H-terminated Si(110) (one H per top-layer Si atom), surface Si atom (bonded to 3 Si, and to C of the adsorbate; level with the adsorbate-free surface's top heavy atom) beside reacted CF2 (turned into CHF2 (with H from the slab, on Si)), 0.80 nm⁻² coverage / r2SCAN ΔSCF on r2SCAN+rVV10 geometries (remark: other products may be lower) / Si 2p3/2 BE (vs. E_vac of the adsorbate-free surface, one-point calibration to experiment): 104.18 eV / E_B(Si 2p3/2) − E_B(substrate Si 2p3/2): 0.29 eV / Si 2p3/2 CLS in the initial-state approximation, relative to the substrate peak: 0.00 eV / screening component of the substrate-referenced silicon 2p3/2 binding-energy shift: 0.29 eV